DFT results

We ran ωB97X-D3(BJ) on gaseous MoF2Cl4⁺ (doublet, cation of: tetrachlorodifluoromolybdenum) and found that its q_Hirshfeld(Mo) is 0.90 e, its Hirshfeld atomic charge of each F is -0.14 e, its algebraically smallest Hirshfeld charge of an individual chlorine atom is 0.09 e, its maximum Hirshfeld atomic charge q_max(Cl) is 0.10 e, its unpaired spin population on molybdenum from Hirshfeld analysis is 0.01 and its Hirshfeld ρs per F atom is 0.00.
When gaseous MoClBr3⁺ (doublet, cation of: tribromochloromolybdenum) is calculated with ωB97X-D3(BJ), the q_Hirshfeld(Mo) is 0.65 e, the q_Hirshfeld(Cl) is 0.04 e, the Hirshfeld atomic charge of each Br is 0.11 e, the unpaired spin population on molybdenum from Hirshfeld analysis is 0.74, the unpaired spin population on chlorine from Hirshfeld analysis is 0.06 and the Hirshfeld ρs per Br atom is 0.06.
When gaseous MoO2Me (name: methyldioxomolybdenum) is calculated with ωB97X-D3(BJ), the q_Hirshfeld(Mo) is 0.85 e, the Hirshfeld atomic charge of each O is -0.36 e, the net Hirshfeld charge on the Me ligand is -0.13 e, the unpaired spin population on molybdenum from Hirshfeld analysis is 0.92, the Hirshfeld ρs per O atom is 0.03 and the spin population on the CH₃ ligand from Hirshfeld analysis is 0.01.
When gaseous MoCp2(OH)2⁺ (doublet, cation of: bis(cyclopentadienyl)dihydroxomolybdenum) is calculated with ωB97X-D3(BJ), the q_Hirshfeld(Mo) is 0.74 e, the least positive Hirshfeld charge on one cyclopentadienyl ligand is 0.32 e, the most positive Hirshfeld charge on one cyclopentadienyl ligand is 0.33 e, the net Hirshfeld charge per coordinated OH group is -0.20 e, the unpaired spin population on molybdenum from Hirshfeld analysis is 0.77 and the lowest Hirshfeld spin population on one cyclopentadienyl ligand is 0.02.